First-principles data

Within r2SCAN0, a neutral Te vacancy (site 4 of 4) in CdZn6Se3Te4 (R3m) (42-atom cell) is found to have a computed widest gap near the Fermi level of 1.633 eV and a computed gap between filled and empty levels of 1.633 eV.
The (110) surface of ScZrRuFe (F-43m) (6.7 Å film) was studied in PBEsol+DMFT, where its largest lasting moment of a d shell in the paramagnet equals 1.762 μB, its largest instantaneous moment of a d shell equals 2.285 μB and its mass enhancement of the quasiparticles equals 2.568.
akimotoite (MgSiO₃) was studied in DD-r2SCANH, where its computed widest gap near the Fermi level equals 10.29 eV and its computed gap between filled and empty levels equals 10.29 eV. In experiments on MgSiO3 (enstatite, Pbca), the band gap is 8.8 eV (300 K, normal-incidence specular reflectance).
Within rMS-RPBEl, Mg₇In₂Ga₂ (C2/m) (remark: doubtful: it includes the strain energy of another functional's geometry) is found to have an energy of formation of -0.09 eV per atom.
A film with its surfaces parallel to the (11-20) planes of FrLuS₂ (thickness: approx. 8 Å, indexing: ordered cell) was studied in HSE06, where its computed band gap equals 3.17 eV.
Within r2SCAN, the (001) surface of SrPO3F (P21/c) (3.4 Å film) is found to have an ionization potential of 6.87 eV.
Within r2SCAN+D3(BJ), a Ga₅N₂As₂Sb(11-20) slab (R3m) (thickness t = 5.6 Å) is found to have an ionization potential of 5.11 eV.
Within PBEsol, SrCuO₆I (P312) is found to have a mean electron mass of 2.01 electron masses.
Within r2SCAN, a Co₂Pt₂Cu(110) slab (Imm2) (thickness t = 6.4 Å) is found to have a surface energy of 1.66 J/m².
Within r2SCAN+D3(BJ), the neutral Nᵢ defect in TiTe (P4/nmm) (Te-rich limit, 32-atom supercell) is found to have a defect formation energy of -1.32 eV.
The Ge_{Al} defect in In₂AlSb₃ (Cmc2₁) (site fraction 1/4) was studied in r2SCAN, where its density of states within about 0.4 eV of the Fermi level equals 0.316 states/eV per atom.
Hf2AsP (R3m) was studied in r2SCAN, where its lattice constant a equals 3.677 Å and its lattice constant c equals 19.22 Å.